First-principles data

| crystal | symmetry | theory | refractive index n | n_max − n_min |
|---|---|---|---|---|
| zinc-blende GeC | F-43m | r²SCAN, of the electrons alone | 2.747 | 0.000 |